Calculated properties

compound & symmetry & system & method & remark & result \\
\hline
Ir10Cu4Au16Be10Al5(001) & I4/m & slab: large & DFT-r2SCAN & - & r2SCAN-calculated hydrogen adsorption energy ΔE_H 0.00 eV; r2SCAN-calculated oxygen adsorption energy ΔE_O 1.75 eV; r2SCAN adsorption energy of H relative to that of O -1.75 eV \\
Pd6SiAs & Pmc21 & (101) surface & DFT-r2SCAN & - & E_surf 1.3 J m-2 \\
SrMgO2(102) & Pnma & - & DFT-r2SCAN & - & E_surf 1.1 J m-2 \\
CeNiGa & Pnma & - & DFT-r2SCAN & the magnetic order is undecided & magnetic moment 0.0 μB per atom \\